Computed values

At the r2SCAN+rVV10 on rescaled r2SCAN geometries level, a P_i center in ZrSi2 (zirconium silicide) (space group Cmcm) (P takes a site of Si and pushes that atom out, under 1 bar of P2, if no compound forms) (remark: not checked against measurements) shows a base-10 logarithm of the solid solubility of phosphorus at 100 °C in atoms per matrix atom of -30.0, a base-10 logarithm of the solid solubility of phosphorus at 400 °C in atoms per matrix atom of -18.6 and a base-10 logarithm of the solid solubility of phosphorus at 800 °C in atoms per matrix atom of -13.2.
At the PBEsol on rescaled r2SCAN geometries level, interstitial P in NiSi (space group Pnma) (P takes a site of Si and pushes that atom out, under 1 bar of P2, if no compound forms) (remark: not checked against measurements; the lowest interstitial has a host atom off its site, which may take a high barrier to reach; in the undisturbed crystal it would dissolve less, bind to vacancies much more strongly and perhaps move faster) shows a base-10 logarithm of the solid solubility of phosphorus at 100 °C in atoms per matrix atom of -24.8, a base-10 logarithm of the solid solubility of phosphorus at 400 °C in atoms per matrix atom of -15.7 and a base-10 logarithm of the solid solubility of phosphorus at 800 °C in atoms per matrix atom of -11.5.